B2GP-PLYP-D3(BJ)//ωB97X-D3(BJ) gives the gas-phase dissociative ionization e⁻ + Bi(OMe)2 → Bi(OMe) + OCH3⁺ (rearranged) + 2 e⁻ (remark: not checked against measurements) an E<sub>th</sub> (thermochemical, 0 K) of 9.41 eV. B2GP-PLYP-D3(BJ)//ωB97X-D3(BJ) predicts that electron-impact dissociative attachment of RuO<sub>3</sub> gas forming RuO<sub>2</sub> and O⁻ (remark: not checked against measurements) has an E<sub>th</sub> (thermochemical, 0 K) of 3.42 eV. CCSD(T)//ωB97X-D3(BJ) predicts that the gas-phase dissociative ionization e⁻ + TiClBr → TiBr + Cl⁺ + 2 e⁻ (remark: not checked against measurements) has an E<sub>th</sub> (thermochemical, 0 K) of 18.05 eV. PBE0-D3(BJ)//ωB97X-D3(BJ) gives the gas-phase dissociative ionization e⁻ + ZrF(NMe2)2 → ZrF(NMe2)⁺ + NMe2 + 2 e⁻ (remark: not checked against measurements) an E<sub>th</sub> (thermochemical, 0 K) of 10.02 eV.